First-principles data

compound, space group, system, method, result, experiment
HfNb5Mo6, No. 123, -, linear response in r2SCAN, electron-phonon coupling strength 0.67, -
La3VO7, No. 8, (010)-oriented surface, DFT-r2SCAN, surface energy γ 1.1 J m-2, -
Ba3In2Te4, No. 164, -, "a learned potential, on a structure that the potential relaxed and DFT didn't", "MLIP-relaxed volume (no DFT relaxation) 38.52 Å³ per atom; MLFF formation energy E_form of the MLFF-optimised structure without DFT re-optimisation -1.446 eV/atom; ΔE_MLIP vs. competing phases (MLIP-relaxed, not DFT-relaxed) 42 meV per atom", -
Mg4Te3S, P3m1, -, r2SCAN+rVV10, min. optical phonon freq. (Γ point) 31 cm⁻¹; highest Γ-point phonon frequency including LO–TO splitting 389 cm⁻¹; mean polar phonon frequency 250 cm⁻¹, -
CrB-type NiB, -, -, DFT-r2SCAN, ΔE_f -0.2 eV/atom, "formation enthalpy -46.4 kJ/mol (orthorhombic, 298 K)"
Mn2BiTe, No. 187, -, DFT-r2SCAN, magnetization M 0.0 μB/atom, -
B2 LaMg, No. 221, -, DFT-r2SCAN, ΔE_f -0.1 eV/atom, formation enthalpy -24.3 kJ/mol (298 K)
zinc-blende CuCl, -, -, optB86b-vdW, ΔE_f -0.5 eV/atom, "formation enthalpy -137.2 kJ/mol, or -0.711 eV/atom"